Crystal	Space group	Case	Functional	Remark	Result
L12 Al₃Ti	-	point defect Pb_Al, 1 in every 24 substituted	DFT-HSE06	doubtful	substitution energy E_sub 2.20 eV
TiCdInCl₆	P312	(112̄0) surface plane, slab thickness = 9.9 Å	DFT-HSE06	-	E_vac − E_CBM 3.87 eV
HgZn7S4Te4	P3m1	Bi substituting for Te (site 4 of 4), 1 in 12	DFT-PBEsol	doubtful	total magnetization of the cell 0.108 μ_B; largest local spin magnetic moment μ_spin 0.018 μ_B
AgRh₂Zr₂	P4/mbm	point defect Hf_Zr, 1 in every 12 substituted	DFT-r2SCAN	-	unit-cell parameter a 7.533 Å; lattice parameter c 3.193 Å; avg. dopant–NN distance (6 neighbors) 2.720 Å; volumetric strain based on volume per atom -0.157 %